Calculated properties

DD-r2SCAN run on β-gallia, vacancy-N pair (V(O)–N(O)), at O sites with 3 Ga neighbors (average 1.91 Å) and 4 Ga neighbors (average 2.01 Å), spin moment 0 μB in the +1 charge state and 1 μB in the 0 charge state, with the +1 charge state in a metastable structure (remark: one charge is never the lowest (negative U); one vibration describes it poorly; such values missed their lab check) finished: Huang–Rhys factor for lattice relaxation after the charge-state change 0 → +1, evaluated in charge state +1 = 100, effective phonon energy at charge +1, +1/0 configuration coordinate = 17 meV, effective phonon energy at charge 0, +1/0 configuration coordinate = 24 meV
DD-r2SCAN run on monoclinic hafnium dioxide, H-vacancy pair (H(i)–V(O)), O site, CN = 3 (Hf), d_avg = 2.08 Å, M = 1 μB (q = 0), 0 μB (q = -1), metastable at q = -1 (remark: one charge is never the lowest (negative U); one vibration describes it poorly; such values missed their lab check) finished: Huang–Rhys factor for lattice relaxation after the charge-state change -1 → 0, evaluated in charge state 0 = 37, effective phonon energy at charge 0, 0/-1 configuration coordinate = 42 meV, Huang–Rhys factor for lattice relaxation after the charge-state change 0 → -1, evaluated in charge state -1 = 22, effective phonon energy at charge -1, 0/-1 configuration coordinate = 38 meV
HSE06 hybrid DFT run on alpha-quartz silicon dioxide (P3_221, trigonal), oxygen divacancy (V(O)–V(O)), spin magnetic moments of 1 and 0 μB in charge states +3 and +2, respectively, metastable in charge state +2 (remark: one charge is never the lowest (negative U); an unsure charge correction; one vibration describes it poorly; such values missed their lab check) finished: Huang–Rhys factor for lattice relaxation after the charge-state change +2 → +3, evaluated in charge state +3 = 29, effective phonon energy at charge +3, +3/+2 configuration coordinate = 57 meV, Huang–Rhys factor for lattice relaxation after the charge-state change +3 → +2, evaluated in charge state +2 = 81, effective phonon energy at charge +2, +3/+2 configuration coordinate = 31 meV, luminescence band width at 0 K for capture of an electron by the defect with charge +3 = 0.51 eV
r2SCAN meta-GGA run on 4H-silicon carbide, vacancy-Si pair (V(C)–Si(C)), kk configuration on C sites, total magnetic moment 1 μ_B for q = -1 and 0 μ_B for q = -2 (remark: the same atoms are lower as another defect; it has rearranged away from the named sites; one vibration describes it poorly; such values missed their lab check) finished: Huang–Rhys factor for lattice relaxation after the charge-state change -2 → -1, evaluated in charge state -1 = 10, effective phonon energy at charge -1, -1/-2 configuration coordinate = 38 meV, Huang–Rhys factor for lattice relaxation after the charge-state change -1 → -2, evaluated in charge state -2 = 22, effective phonon energy at charge -2, -1/-2 configuration coordinate = 30 meV